Simulation summary

Within r²SCAN, SrFe₂P₂ [No. 139] is found to have a D(E) averaged from about 0.2 eV below to about 0.2 eV above EF of 0.458 states/eV per atom.

Within PBEsol, Ba₂TiNbO₆ [No. 225] (remark: doubtful) is found to have a D(E) averaged from about 0.4 eV below to about 0.4 eV above EF of 0.197 states/eV per atom.

Within HSE06, a neutral vacant indium site (11-fold site) in CuIn₂ [No. 142] (cell size N_atoms = 24) is found to have a D(E) averaged from about 0.4 eV below to about 0.4 eV above EF of 0.285 states/eV per atom.

Germanium incorporated on the phosphorus sublattice (site 4 of 4) in In₂GaBP₄ [No. 6] (1 out of 16) was studied in PBEsol, where its energy of substitution equals 0.3 eV.